First-principles data

wurtzite AlN (space group P63mc), vacancy of Al next to a vacancy of N, charge +3, spin 3/2, about Cs symmetry, nucleus: Al with 4 N at 1.87 to 1.88 Å, 1.88 Å from the atom with the most spin by DFT-HSE06 (remark: a state with opposed spins is lower; the ground state is unsure; the isotropic part lacks core polarization) → isotropic ²⁷Al hyperfine coupling a -10.4 MHz, axial ²⁷Al hyperfine coupling b (A∥ = a + 2b) 0.43 MHz
corundum (Al₂O₃), Alᵢ, charge +2, spin 1/2, about C3 symmetry, nucleus: Al with 6 O at 1.91 to 1.99 Å and 1 Al at 2.25 Å, part of the defect, 2.25 Å from the atom with the most spin by DFT-HSE06 (remark: this charge is never the stable one; the isotropic part lacks core polarization) → isotropic ²⁷Al hyperfine coupling a 587 MHz, axial ²⁷Al hyperfine coupling b (A∥ = a + 2b) 28.4 MHz